V2N (P-31m), interstitial O, under 1 bar of O2, if no compound forms by r2SCAN (remark: not checked against measurements; beyond the dilute limit, so only a formal value) => common logarithm of the equilibrium O-to-host atom ratio in solid solution at 100 °C 26.4, common logarithm of the equilibrium O-to-host atom ratio in solid solution at 400 °C 12.4, common logarithm of the equilibrium O-to-host atom ratio in solid solution at 800 °C 6.0